Calculations on an O atom (bonded to 3 In and 1 Zn; 3.23 Å from the defect) at interstitial H (charge +1; as a hydroxyl; nearest metals Zn at 2.4 Å, Zn at 2.5 Å, Zn at 2.6 Å, Zn at 2.7 Å and In at 2.7 Å) in amorphous In-Zn-O with In:Zn = 1:2 with r2SCAN (remark: not checked against measurements; a learned potential made the glass; without the cell's charged background, about 0.2 eV higher per unit of positive charge; with the core hole its sign may differ) yield an initial-state chemical shift of the O 1s binding energy from its mean in the defect-free film of -0.14 eV and an O 1s binding energy shift in the initial-state approximation, relative to the same atom without the defect of 0.04 eV.

With r2SCAN, we obtain for an O atom (bonded to 3 Ga; 3.58 Å from the defect) at interstitial H (charge -1; as a hydroxyl; nearest metals Ga at 2.5 Å, Zn at 2.5 Å, Zn at 2.5 Å, Zn at 2.6 Å and Ga at 2.7 Å) in amorphous Ga-Zn-O with Ga:Zn = 2:1 (remark: not checked against measurements; a learned potential made the glass; metals trap two of the electrons; includes a lasting rearrangement of the glass; without the cell's charged background, about 0.2 eV higher per unit of positive charge; with the core hole its sign may differ) an initial-state chemical shift of the O 1s binding energy from its mean in the defect-free film of 0.48 eV and an O 1s binding energy shift in the initial-state approximation, relative to the same atom without the defect of 0.09 eV.

With r2SCAN, we obtain for an O atom (neighbours Ga at 1.75 Å (which has 4 O), Zn at 1.90 Å (4 O), In at 2.16 Å (4 O); 3.3 Å from the defect) at an O vacancy with one H 2.5 Å away (charge -1; as H on metal; the missing O was bonded to 2 In and 2 Zn; the metals nearest to the vacant site are In at 1.7 Å, Zn at 1.8 Å, In at 2.1 Å, Zn at 2.3 Å and Ga at 3.4 Å) in amorphous InGaZnO4 with a low mass density of 5.24 g cm⁻³ (remark: not checked against measurements; a learned potential made the glass; it may ionize in a larger cell; metals trap two of the electrons, and in HSE06 such forms are almost never as stable as charge +1; without the cell's charged background, about 0.2 eV higher per unit of positive charge; with the core hole its sign may differ) an initial-state chemical shift of the O 1s binding energy from its mean in the defect-free film of -0.53 eV and an O 1s binding energy shift in the initial-state approximation, relative to the same atom without the defect of -0.47 eV.

Calculations on an O atom (of a hydroxyl; neighbours In at 2.24 Å (which has 3 O), In at 2.29 Å (5 O), In at 2.33 Å (7 O); H at 0.994 Å; 0.99 Å from the defect) at interstitial H (charge -1; as a hydroxyl; nearest metals In at 2.6 Å, In at 2.6 Å, In at 2.6 Å, Ga at 2.8 Å and In at 2.9 Å) in amorphous In-Ga-O with In:Ga = 2:1 with r2SCAN (remark: not checked against measurements; a learned potential made the glass; it may ionize in a larger cell; metals trap two of the electrons, and in HSE06 such forms are almost never as stable as charge +1; without the cell's charged background, about 0.2 eV higher per unit of positive charge; with the core hole its sign may differ) yield an initial-state chemical shift of the O 1s binding energy from its mean in the defect-free film of 0.24 eV and an O 1s binding energy shift in the initial-state approximation, relative to the same atom without the defect of -0.33 eV.

Calculations on an O atom (bonded to 3 In; 2.77 Å from the defect) at an O vacancy (charge +2; the missing O was bonded to 3 In and 1 Zn; nearest metals In at 2.3 Å, In at 2.3 Å, In at 2.6 Å, Zn at 2.7 Å and In at 3.3 Å) in amorphous In-Zn oxide (In:Zn = 2:1) with r2SCAN (remark: not checked against measurements; a learned potential made the glass; includes a lasting rearrangement of the glass; without the cell's charged background, about 0.2 eV higher per unit of positive charge; with the core hole its sign may differ) yield an initial-state chemical shift of the O 1s binding energy from its mean in the defect-free film of 0.09 eV and an O 1s binding energy shift in the initial-state approximation, relative to the same atom without the defect of 0.19 eV.

Calculations on an O atom (bonded to 3 In; to 4 In without the defect; 2.07 Å from the defect) at interstitial H (charge -1; as a hydroxyl; nearest metals In at 2.5 Å, In at 2.5 Å, In at 2.6 Å, In at 2.9 Å and In at 2.9 Å) in amorphous In-Zn-O with In:Zn = 5:1 with r2SCAN (remark: not checked against measurements; a learned potential made the glass; the structure isn't a minimum in HSE06; it may ionize in a larger cell; metals trap two of the electrons, and in HSE06 such forms are almost never as stable as charge +1; includes a lasting rearrangement of the glass; without the cell's charged background, about 0.2 eV higher per unit of positive charge; with the core hole its sign may differ) yield an initial-state chemical shift of the O 1s binding energy from its mean in the defect-free film of -0.08 eV and an O 1s binding energy shift in the initial-state approximation, relative to the same atom without the defect of -0.21 eV.

Calculations on an O atom (bonded to 1 In and 2 Ga; 3.08 Å from the defect) at an O vacancy holding one H (charge -1; as H on metal; the missing O was bonded to 3 Ga and 1 Zn; nearest metals Ga at 1.5 Å, Ga at 1.8 Å, Zn at 2.2 Å, Ga at 2.4 Å and Zn at 3.4 Å) in amorphous In-Ga-Zn-O (In:Ga:Zn = 1:4:1) with r2SCAN (remark: not checked against measurements; a learned potential made the glass; it may ionize in a larger cell; metals trap two of the electrons, and in HSE06 such forms are almost never as stable as charge +1; without the cell's charged background, about 0.2 eV higher per unit of positive charge; with the core hole its sign may differ) yield an initial-state chemical shift of the O 1s binding energy from its mean in the defect-free film of -0.20 eV and an O 1s binding energy shift in the initial-state approximation, relative to the same atom without the defect of -0.09 eV.

Calculations on an O atom (neighbours In at 2.05 Å (which has 4 O), In at 2.11 Å (6 O), In at 2.13 Å (4 O); 2.97 Å from the defect) at an O vacancy with one H 3.7 Å away (charge -1; as H on metal; the missing O was bonded to 2 In and 1 Ga; the metals nearest to the vacant site are In at 2.0 Å, In at 2.0 Å, In at 3.4 Å, In at 3.4 Å and In at 3.5 Å) in amorphous In-Ga-O with In:Ga = 3:1 with r2SCAN (remark: not checked against measurements; a learned potential made the glass; metals trap two of the electrons, and in HSE06 such forms are almost never as stable as charge +1; without the cell's charged background, about 0.2 eV higher per unit of positive charge; with the core hole its sign may differ) yield an initial-state chemical shift of the O 1s binding energy from its mean in the defect-free film of -0.55 eV and an O 1s binding energy shift in the initial-state approximation, relative to the same atom without the defect of -0.71 eV.

With r2SCAN, we obtain for an O atom (bonded to 3 Ga; 2.53 Å from the defect) at an O vacancy holding one H (charge -1; as H on metal; the missing O was bonded to 3 Ga; nearest metals Ga at 1.6 Å, Ga at 1.8 Å, Ga at 2.5 Å, Ga at 3.4 Å and Ga at 3.6 Å) in amorphous In-Ga-O with In:Ga = 1:5 (remark: not checked against measurements; a learned potential made the glass; metals trap two of the electrons, and in HSE06 such forms are almost never as stable as charge +1; without the cell's charged background, about 0.2 eV higher per unit of positive charge; with the core hole its sign may differ) an initial-state chemical shift of the O 1s binding energy from its mean in the defect-free film of -0.10 eV and an O 1s binding energy shift in the initial-state approximation, relative to the same atom without the defect of -0.25 eV.

With r2SCAN, we obtain for an O atom (bonded to 2 In and 1 Ga; 2.85 Å from the defect) at an O vacancy holding two H (charge +2; as one H on metal and a hydroxyl; the missing O was bonded to 3 In and 1 Zn; nearest metals In at 2.1 Å, In at 2.3 Å, Zn at 2.3 Å, In at 2.6 Å and Ga at 3.3 Å) in amorphous In-Ga-Zn-O (In:Ga:Zn = 4:1:1) (remark: not checked against measurements; a learned potential made the glass; without the cell's charged background, about 0.2 eV higher per unit of positive charge; with the core hole its sign may differ) an initial-state chemical shift of the O 1s binding energy from its mean in the defect-free film of -0.30 eV and an O 1s binding energy shift in the initial-state approximation, relative to the same atom without the defect of 0.26 eV.

Calculations on an O atom (bonded to 2 In and 1 Zn; 3.83 Å from the defect) at interstitial H (charge -1; as H on metal; nearest metals In at 1.8 Å, Zn at 2.7 Å, In at 2.8 Å, Zn at 2.9 Å and Zn at 2.9 Å) in amorphous In-Zn-O with In:Zn = 1:5 with r2SCAN (remark: not checked against measurements; a learned potential made the glass; usually not the lowest form at this charge; includes a lasting rearrangement of the glass; without the cell's charged background, about 0.2 eV higher per unit of positive charge; with the core hole its sign may differ) yield an initial-state chemical shift of the O 1s binding energy from its mean in the defect-free film of -0.49 eV and an O 1s binding energy shift in the initial-state approximation, relative to the same atom without the defect of -0.02 eV.

With r2SCAN, we obtain for an O atom (bonded to 1 Ga and 2 Zn; 3.54 Å from the defect) at interstitial H (charge +1; as a hydroxyl; nearest metals Zn at 2.3 Å, In at 2.4 Å, In at 2.6 Å, In at 2.7 Å and In at 3.5 Å) in amorphous In-Ga-Zn-O (In:Ga:Zn = 3:2:1) (remark: not checked against measurements; a learned potential made the glass; without the cell's charged background, about 0.2 eV higher per unit of positive charge; with the core hole its sign may differ) an initial-state chemical shift of the O 1s binding energy from its mean in the defect-free film of -0.20 eV and an O 1s binding energy shift in the initial-state approximation, relative to the same atom without the defect of 0.07 eV.

Calculations on an O atom (bonded to 1 In and 2 Ga; 2.98 Å from the defect) at an O vacancy (charge 0; the missing O was bonded to 1 In, 2 Ga and 1 Zn; nearest metals In at 1.6 Å, Ga at 1.7 Å, Ga at 2.3 Å, Zn at 2.8 Å and Ga at 3.4 Å) in amorphous In-Ga-Zn-O (In:Ga:Zn = 2:3:1) with r2SCAN (remark: not checked against measurements; a learned potential made the glass; with the core hole its sign may differ) yield an initial-state chemical shift of the O 1s binding energy from its mean in the defect-free film of 0.12 eV and an O 1s binding energy shift in the initial-state approximation, relative to the same atom without the defect of -0.11 eV.

With r2SCAN, we obtain for an O atom (bonded to 3 In and 1 Zn; 3.54 Å from the defect) at interstitial H (charge -1; as a hydroxyl; nearest metals Zn at 2.3 Å, Zn at 2.5 Å, In at 2.8 Å, Zn at 3.3 Å and In at 3.3 Å) in amorphous In-Zn-O with In:Zn = 1:1 (remark: not checked against measurements; a learned potential made the glass; it may ionize in a larger cell; metals trap two of the electrons, and in HSE06 such forms are almost never as stable as charge +1; without the cell's charged background, about 0.2 eV higher per unit of positive charge; with the core hole its sign may differ) an initial-state chemical shift of the O 1s binding energy from its mean in the defect-free film of 0.20 eV and an O 1s binding energy shift in the initial-state approximation, relative to the same atom without the defect of -0.06 eV.

With r2SCAN, we obtain for an O atom (bonded to 2 In and 1 Ga; 3.22 Å from the defect) at an O vacancy (charge 0; the missing O was bonded to 2 In and 1 Ga; nearest metals Ga at 1.6 Å, In at 2.0 Å, In at 2.3 Å, In at 3.6 Å and In at 3.7 Å) in amorphous In-Ga-O with In:Ga = 1:1 (remark: not checked against measurements; a learned potential made the glass; with the core hole its sign may differ) an initial-state chemical shift of the O 1s binding energy from its mean in the defect-free film of -0.34 eV and an O 1s binding energy shift in the initial-state approximation, relative to the same atom without the defect of -0.06 eV.

Calculations on an O atom (bonded to 1 Ga and 3 Zn; 3.29 Å from the defect) at interstitial H (charge +1; as a hydroxyl; nearest metals Ga at 2.2 Å, Zn at 2.3 Å, Zn at 2.3 Å, Zn at 2.7 Å and Zn at 2.8 Å) in amorphous In-Ga-Zn-O (In:Ga:Zn = 1:3:6) with r2SCAN (remark: not checked against measurements; a learned potential made the glass; includes a lasting rearrangement of the glass; without the cell's charged background, about 0.2 eV higher per unit of positive charge; with the core hole its sign may differ) yield an initial-state chemical shift of the O 1s binding energy from its mean in the defect-free film of 0.46 eV and an O 1s binding energy shift in the initial-state approximation, relative to the same atom without the defect of 0.01 eV.